LiCuAl2 in Fm-3m
functional: linear response in PBEsol
EPC constant λ: 0.27

intermetallic CuAl₄ in P4/mcc, No. 124
functional: linear response in PBEsol
EPC constant λ: 0.68

TaAs₂S₂ in R3m, No. 160
functional: linear response in PBEsol
EPC constant λ: 0.82

Heusler MgNi₂Sn
functional: linear response in PBEsol
EPC constant λ: 0.31

lithium cobalt tantalum selenide (LiCoTaSe₄) in R3m, No. 160
functional: linear response in PBEsol
EPC constant λ: 0.99

intermetallic LiLu₂In in Fm3̄m, No. 225
functional: linear response in PBEsol
EPC constant λ: 0.12

intermetallic BaAu in Fm3̄m, No. 225
functional: linear response in PBEsol
EPC constant λ: 0.29

calcium nitride (CaN₂) in I4/mmm, No. 139
functional: linear response in PBEsol
EPC constant λ: 0.43

IrPtP in F-43m
functional: linear response in PBEsol
EPC constant λ: 0.91

BaIrSb in P213
functional: linear response in PBEsol
EPC constant λ: 0.22

intermetallic YbZr₃Ag₂ in P4/mmm, No. 123
functional: linear response in PBEsol
EPC constant λ: 0.61

samarium rhodium boride (SmRh₃B₂) in P6/mmm, No. 191
functional: linear response in r²SCAN
EPC constant λ: 0.72